r2SCAN run on BaRhIrZn (space group R3m) finished: EFG V_zz (Ir) = 14.8 ×10²¹ V/m², η_Q(Ir) = 0.00, absolute value of the nuclear quadrupole coupling constant of iridium = 292 MHz, highest nuclear quadrupole resonance frequency of iridium = 146 MHz
r2SCAN run on CuAuS4 (space group P21/m) finished: absolute value of the nuclear quadrupole coupling constant of gold = 330 MHz, highest nuclear quadrupole resonance frequency of gold = 166 MHz
r2SCAN run on NiRh6Ir intermetallic (space group C2/m), 193Ir Mössbauer resonance finished: Ir quadrupole splitting = -0.33 mm/s, EFG V_zz (Ir) = -1.91 ×10²¹ V/m², η_Q(Ir) = 0.93
r2SCAN+SOC run on Fe3CoRh12 intermetallic (space group P4/mmm) finished: MAE per unit volume = -0.69 MJ/m³, MAE = -0.23 meV per magnetic atom
HSE06 run on luzonite-type InGa3As4, point defect Ga_i finished: (+/0) donor level above the valence band = 1.00 eV, (+/0) donor level below the conduction band = 0.00 eV
r2SCAN run on ScMg2Au intermetallic (space group Cmcm), 197Au Mössbauer resonance finished: Au quadrupole splitting = 1.49 mm/s, EFG V_zz (Au) = 14.0 ×10²¹ V/m², η_Q(Au) = 0.09
r2SCAN+rVV10 with HSE06 band edges run on 2D heterostructure BiOI/HfNI (remark: unreliable, as it has next to no gap; this method failed a lab check: barrier for holes) finished: VBM of HfNI relative to BiOI = 1.553 eV
r2SCAN run on Rb3K2OsO6 (rubidium potassium osmium oxide) (space group C2/m), 189Os Mössbauer resonance finished: Os quadrupole interaction eQV_zz = 13.93 mm/s, EFG V_zz (Os) = 19.6 ×10²¹ V/m², η_Q(Os) = 0.03
r2SCAN+rVV10 run on BaAu2SnSe3S (space group P1) finished: root-mean-square displacement of sulfur atoms along a at 298 K = 0.147 angstrom, rms displacement u_rms of S along [010] at T = 298 K = 0.124 angstrom, rms displacement of S along c at 298 K = 0.156 angstrom
r2SCAN+rVV10 run on MgCd4Se5 (magnesium cadmium selenide) (space group I-4) finished: Mg RMS displacement per axis at 0 K = 0.061 angstrom, Cd RMS displacement per axis at 0 K = 0.048 angstrom, Se RMS displacement per axis at 0 K = 0.046 angstrom
BEEF-vdW run on sodium (space group Im-3m) finished: C33 = 8.0 GPa
r2SCAN+rVV10 shifted to the HSE06 gap run on Zn2OsCl8 (zinc osmium chloride) (space group P-1) finished: long-wavelength index of refraction = 2.12, high-frequency dielectric constant ε_∞ = 4.53, optical constant n at 589 nm = 1.69, zero-frequency electronic birefringence Δn(0) = 0.360, refractive-index anisotropy at 589 nm = 1.443, direct absorption onset at α = 1 μm⁻¹ = 1.72 eV